First-principles data

Task: estimate the r2SCAN+U+rVV10 result for CuN2O6 (I41/a).
Answer: shear modulus 4 GPa and Young's modulus 10 GPa

Task: estimate the DFT (r2SCAN) result for ordered Ni2Sn0.5Ge0.5 (Pmn21).
Answer: density 9.33 g/cm³, cohesive energy 4.44 eV/atom and states at Fermi level 0.523 per eV per atom